Calculated properties

LDA gives ordered In₀.₂₅Ga₀.₇₅Sb [P-43m] a mixing energy relative to InSb and GaSb in the F-43m structure of 14.11 meV per atom. PBE predicts that a (11-20) slab of RuCuAl₄ [R-3m] (4.1 Å slab) has a density of states N(E) averaged over approximately E_F ± 0.2 eV of 0.748 states/eV per atom. LDA gives a (110) slab of Na₄H₃F [P4/mmm] (7.2 Å slab) (remark: doubtful: it includes the strain energy of another functional's geometry) a surface energy of 0.43 J/m^2. SevenNet-0 (machine-learned potential) gives neutral Hᵢ in half-Heusler ZrCoSb (24-atom cell, chemical potentials of the pure elements) an E_f of 0.38 eV. rev-vdW-DF2 predicts that neutral Mo_Se (site 5 of 7) in W₃MoSe₇Te [P3m1] (supercell of 36 atoms) has a net spin magnetisation per cell of 1.999 μ_B and a highest spin moment of any atom of 1.357 μ_B. HSE06 predicts that In_Sn (site 1 of 2) in ordered Sn₀.₇₅Ge₀.₂₅O₂ [Immm] (on 1 of 6 sublattice sites) (remark: doubtful: the moment doesn't fit the electron count, so bands are partly filled on this k-mesh) has a calculated maximum bandgap in the neighbourhood of the Fermi energy of 2.230 eV, a calculated E_LUMO − E_HOMO of 0.000 eV, a net spin magnetisation per cell of 0.748 μ_B and a highest spin moment of any atom of 0.127 μ_B. HSE06 predicts that a (110) film of AlN (about 11 Å thick, with Ga for the outermost Al) has a calculated bandgap energy of 3.70 eV. PBEsol predicts that Ga₃AlAs₃Sb [Cm] has a m_e* of 0.04 m0. rVV10 predicts that a 2D form of boron arsenide [Fmm2] (4 monolayers) has a mean nearest-neighbour distance of 1.968 angstrom. PBE gives Na2TaBiO6 [P4/mmm] an atomic volume of 13.6 Å³/atom. PET-MAD-S 1.6 (machine-learned potential) gives SnPbGe2 [Pm] a formation energy from the elements of 0.15 eV/atom. PBE predicts that a (11-20) slab of ordered Sc₀.₅Al₀.₅N [P3m1] (8.3 Å slab) has an E_vac − E_CBM of 2.17 eV. PBEsol predicts that a sheet of InTe has an ionization potential (IP) of 5.05 eV. PBEsol predicts that a (110) slab of cubic potassium antimonide (5.9 Å slab) has a surface energy of 0.22 J/m^2. LDA gives Pb₂SnSe₂Te [I4/mmm] a bulk modulus B of 55 GPa. LDA gives orthorhombic nickel germanide [Pnma] a formation energy from the elements of -0.31 eV/atom. r²SCAN predicts that a (10-10) slab of ZrVC₂ [R-3m] (4.5 Å slab) has a calculated bandgap energy of 0.00 eV. HSE06@PBE predicts that the (001) surface of Sr2PdO3 [Immm] (12.7 Å film) has an ionization potential (IP) of 4.09 eV. PBE gives a (10-11) slab of GaAlO₃ [R-3] (16.3 Å slab) an E_vac − E_CBM of 4.52 eV. HSE06@PBE predicts that neutral Al_Y in yttrium orthoaluminate [Imma] (supercell of 40 atoms) has a calculated maximum bandgap in the neighbourhood of the Fermi energy of 6.232 eV and a calculated E_LUMO − E_HOMO of 6.232 eV. r²SCAN predicts that Ti_Hf (site 1 of 2) in Hf₂MoSiC₄ [P3m1] (on 1 of 8 sublattice sites) has a density of states N(E) averaged over approximately E_F ± 0.4 eV of 0.449 states/eV per atom. MACE-MPA-0 (machine-learned potential) gives ZrV₂N₃ [P-3m1] a formation energy from the elements of -1.21 eV/atom. PBEsol gives SnSi₂Ge₃ [Cm] a minimum interatomic distance excluding H atoms of 2.349 angstrom. r2SCAN+rVV10 gives Zn₄TiSiO₈ [F-43m] a formation energy from the elements of -2.28 eV/atom.